Computed values

crystal; symmetry; case; theory; result
Sc2SiI2; R-3m; -; r²SCAN+rVV10; energy barrier for interlayer sliding 1.11 meV Å⁻²
AcPt2Sn2; C2/m; no spin; r²SCAN; "density 11.99 g cm⁻³; E_coh 5.23 eV per atom; total density of states (TDOS) at E_F 0.502 per eV per atom"
ZnMo2S7; P-421m; -; r²SCAN+rVV10; magnetization M 0.00 μB per atom
Ta6C2N; P-31m; (10-11) surface; r²SCAN; work function Φ 3.35 eV